{"compound": "Zn2TeSe", "space_group": "P-4m2", "system": "(112) surface, ending in Zn2TeSe over Zn2TeSe, from the bulk band edges", "method": "HSE06 hybrid DFT", "ionization potential (IP) [eV]": 5.81}
{"compound": "Sr3Ta2O8", "space_group": "#15", "system": "(11-1) surface plane, terminated by Sr (out of SrO) over O (out of SrO) and O, from the bulk band edges", "method": "HSE06 hybrid DFT", "ionization potential (IP) [eV]": 5.73}
{"compound": "Cu2SiTe3", "space_group": "#9", "system": "(010) surface plane, terminated by CuSiTe2 over Cu2Te2, from the bulk band edges", "method": "HSE06 hybrid DFT", "ionization potential (IP) [eV]": 4.92}
{"compound": "alpha-arsenic(III) telluride", "system": "(001) surface plane, terminated by As over Te, from the bulk band edges", "method": "r²SCAN+rVV10", "ionization potential (IP) [eV]": 4.81}
{"compound": "Na2OsO4", "space_group": "#189", "system": "(11-20) surface plane, terminated by 2 Na over 2 O, from the bulk band edges", "method": "HSE06 hybrid DFT", "ionization potential (IP) [eV]": 4.42}
{"compound": "Sr3GaP3", "space_group": "#64", "system": "(201) surface plane, terminated by Sr over P, Sr, P, Ga, Sr, P and Sr, from the bulk band edges", "method": "r²SCAN+rVV10", "ionization potential (IP) [eV]": 3.36}
{"compound": "CoV2Se4", "space_group": "#12", "system": "(20-1) surface plane, terminated by Se over VSe, from the bulk band edges", "method": "r2SCAN meta-GGA", "ionization potential (IP) [eV]": 5.15}
{"compound": "NiSnTeO6", "space_group": "#163", "system": "(10-10) surface plane, terminated by NiO2 (out of NiTeO4) over TeO2 (out of NiTeO4) and Sn2O4, from the bulk band edges", "method": "r²SCAN+U", "ionization potential (IP) [eV]": 7.56}
{"compound": "barium gallate", "space_group": "#182", "system": "(10-10) surface plane, terminated by Ba2O2 over Ga2O3, from the bulk band edges", "method": "r2SCAN meta-GGA", "ionization potential (IP) [eV]": 5.44}
{"compound": "Cu3In3SiSe8", "space_group": "#81", "system": "(100) surface plane, terminated by a half-occupied layer of CuIn2 over 2 Se, from the bulk band edges", "method": "HSE06 hybrid DFT", "ionization potential (IP) [eV]": 5.84}
{"compound": "BaAgSeF", "space_group": "#129", "system": "(101) surface plane, terminated by Ba over AgF, from the bulk band edges", "method": "r2SCAN meta-GGA", "ionization potential (IP) [eV]": 3.07}
{"compound": "C7H6AgF3N4O3S", "space_group": "P21", "system": "(101) surface, ending in H over F (out of CNHF), CNH (out of CNHF) and 2 C, from the bulk band edges", "method": "r²SCAN+rVV10", "ionization potential (IP) [eV]": 5.75}
{"compound": "Ag2InGaTe4", "space_group": "#82", "system": "(001) surface plane, terminated by a half-occupied layer of AgGa over 2 Te, from the bulk band edges", "method": "r²SCAN+rVV10", "ionization potential (IP) [eV]": 4.63}
{"compound": "YNb3S6", "space_group": "P63/mcm", "system": "(10-10) surface, ending in NbS2 over YNbS2, from the bulk band edges", "method": "HSE06 hybrid DFT", "ionization potential (IP) [eV]": 4.43}
{"compound": "Sr2H3I", "space_group": "#164", "system": "(0001) surface plane, terminated by a half-occupied layer of I over Sr, from the bulk band edges", "method": "r2SCAN meta-GGA", "ionization potential (IP) [eV]": 4.97}
{"compound": "CoC4N6", "space_group": "Pnnm", "system": "(110) surface, ending in N over 2 C, from the bulk band edges", "method": "r2SCAN meta-GGA", "ionization potential (IP) [eV]": 6.50}
{"compound": "ordered inverse spinel dimagnesium titanate", "system": "(100) surface plane, terminated by a half-occupied layer of O over Mg3TiO4, 2 O and 2 Ti, from the bulk band edges", "method": "r2SCAN meta-GGA", "ionization potential (IP) [eV]": 7.26}
{"compound": "cesium neodymium tetraphosphate", "space_group": "#4", "system": "(001) surface plane, terminated by O over P and O, from the bulk band edges", "method": "r2SCAN meta-GGA", "remark": "4f levels left out", "ionization potential (IP) [eV]": 8.50}
{"compound": "K2HgCl4·H2O", "space_group": "#55", "system": "(001) surface plane, terminated by HgO over 2 Cl, from the bulk band edges", "method": "r2SCAN meta-GGA", "ionization potential (IP) [eV]": 7.59}
{"compound": "AlTiNbO6", "space_group": "P42nm", "system": "(110) surface, ending in 3 O over Al2Ti2Nb2O6, from the bulk band edges", "method": "r2SCAN meta-GGA", "ionization potential (IP) [eV]": 7.58}
{"compound": "C14H16CdN2O6S", "space_group": "#15", "system": "(001) surface plane, terminated by H over 2 O, from the bulk band edges", "method": "HSE06 hybrid DFT", "ionization potential (IP) [eV]": 6.43}
{"compound": "Sr2YInS5", "space_group": "#36", "system": "(010) surface plane, terminated by S over In, from the bulk band edges", "method": "HSE06 hybrid DFT", "ionization potential (IP) [eV]": 6.78}
{"compound": "NaTbP2S6", "space_group": "P-1", "system": "(011) surface, ending in S over Na, from the bulk band edges", "method": "HSE06 hybrid DFT", "remark": "4f levels left out", "ionization potential (IP) [eV]": 6.46}
{"compound": "CaMg2Bi2", "space_group": "#164", "system": "(10-11) surface plane, terminated by Mg over Bi, from the bulk band edges", "method": "HSE06 hybrid DFT", "ionization potential (IP) [eV]": 3.77}